Computed values

Formula, Symmetry, Case, Method, Calculated bandgap [eV], experimental value
Os2PO5, I41/amd, "-3% uniaxial strain along [001], other dimensions held", BLYP, 0.00, -
PdSn4, Ccce, +1% biaxial strain in the (001) plane, TPSS, 0.00, -
MgSc2Co, P4/mmm, -, WC, 0.00, -
C18H14O2Se2, P-1, +0.75% biaxial strain in the (010) plane, rVV10, 0.67, -
BaB2O4, R3c, +2% uniaxial strain along [0001], DFT-HSE06, 6.53, "unstrained BaB2O4 (β, R3c): band gap 6.24 eV (single crystal, 298 K, indirect, optical absorption edge)"
ZnO, P3m1, -, DFT-PBEsol, 0.61, "ZnO (wurtzite, P63mc): band gap 3.37 eV (bulk)"
Rb2AgCuTe2, P-6m2, on the lattice of K2AgCuTe2, r2SCAN50, 3.98, -
ScGeNO2, Imma, -, M05, 3.49, -
NbSbO5, P4/nmm, -, DFT-HSE06, 4.00, -
Li3La3Pd2PtSi3, Imm2, on the lattice of Li3Sc3Pd2PtSi3, DFT-r2SCAN, 0.43, -
HfTa2Zn3, P4/mmm, -, DFT-PBEsol, 0.00, -
PbMgLa2O5, Immm, on the lattice of BaMgLa2O5, DD-r2SCANH, 3.13, -